Computed values

| Compound | Space group | System | Functional | Remark | Result |
|---|---|---|---|---|---|
| amorphous In-Ga oxide (In:Ga = 1:1) | - | In atom (bonded to 5 O; 3.65 Å from the defect) at an O vacancy (charge +2; the missing O was bonded to 2 In and 1 Ga; nearest metals In at 2.2 Å, In at 2.2 Å, Ga at 2.3 Å, Ga at 3.5 Å and Ga at 3.5 Å) | r2SCAN meta-GGA | such values missed their lab check, which had only other elements; a learned potential made the glass | ¹¹⁵In quadrupolar coupling constant C_Q -218 MHz; electric field gradient asymmetry parameter 0.60 |
| bare RuAl (110) substrate | - | C atom (in C10H9Ru; bonded to H and 2 C, and to Ru of the surface) of reacted RuCp2 (split into C10H9Ru (on Al and Ru) and H (on Ru)), coverage 1.00 per nm² | RPBE ΔSCF on r2SCAN+rVV10 geometries | its lab check passed, but had no case like this; other products may be lower | BE(C 1s) relative to the Fermi edge with single-line experimental calibration 283.91 eV |
| polar Pca2_1 Hf₀.₅Zr₀.₅O₂(111) slab between the (0001) faces of two ruthenium electrodes shorted together | - | 6 cation planes thick, ordered alloy, hcp Ru strained to fit the film, abrupt single-domain model, polarization counted from cubic fluorite, with 1/2 O added and 1/2 H added for each outermost cation at its top interface, polarized away from the top interface, at the interface that the polarization points away from | r2SCAN+rVV10 | not checked against measurements | areal density of O-H bonds 2.2 per nm²; shortest length of O-H bonds 0.99 Å; mean length of O-H bonds 0.99 Å |
| gaseous InH(OMe)⁺ | - | singlet, cation of: hydrido(methoxo)indium | ωB97X-D3(BJ) | - | net Hirshfeld charge on the In atom 1.08 e; Hirshfeld net atomic charge of the lone H substituent at the central In 0.01 e; Hirshfeld charge on the methoxy ligand -0.09 e |
| the reactant complex of the gas-phase reaction Al(CH3CH(CH3)O)(CH3)2 + Si(O)(OSiH3)3 → Al(CH3CH(CH2)O)(CH3)2 + Si(OH)(OSiH3)3 | - | doublet; second reactant: a molecular model of a non-bridging oxygen, which is an Si-O radical; surface modeled: silica | ωB97X-D3(BJ) | - | entropy change from the isolated reactants at 298 K and 1 bar -230.9 J/(mol K); length of the additional Al-O bond between the two reactants 1.72 Å; order of the additional aluminum-oxygen bond between the two reacting species from Mayer analysis 1.02; sum of Hirshfeld charges on the atoms of the first reactant 0.35 e; excess of spin-up over spin-down electrons on the first reactant's atoms 0.98 |
| hexagonal La₂O₃ | - | complex formed by an oxygen vacancy and an oxygen vacancy, charge -3, spin 3/2, on the O site with 4 La at a mean 2.39 Å and the O site with 4 La at a mean 2.39 Å, about C2h symmetry, nucleus: O with 6 La at 2.66 to 2.77 Å, 2.77 Å from the atom with the most spin, mean of 2 alike | r2SCAN on HSE06 geometries | the ground state is unsure; in a test radical the isotropic part was over 25% off the all-electron value | ¹⁷O isotropic hyperfine coupling constant -2.27 MHz; anisotropic part b of the ¹⁷O hyperfine interaction (A∥ = a_iso + 2b) -0.43 MHz |
| AlMe2Cl adsorbed on β-Si3N4(0001) with 6.0 F and 6.0 NH per nm² | - | coverage 0.67 per nm², intact | HSE06-D3//r2SCAN+rVV10 | not checked against measurements | energy of adsorption from one-half of an isolated [(CH3)2AlCl]2 molecule -0.26 eV |
| HfO₂ | Pca2₁, no. 29 | lutetium incorporated on the hafnium sublattice, net spin 1 μB at charge 0 and 0 μB at charge -1 | HSE06 hybrid DFT | the same atoms are lower as another defect; from an extrapolated curve; such barriers missed their lab check, and real ones can be far lower | classical barrier to hole trapping by the defect in charge state -1, from configuration-coordinate curves 0.05 eV; hole capture barrier from Marcus theory (initial charge state -1) 0.07 eV |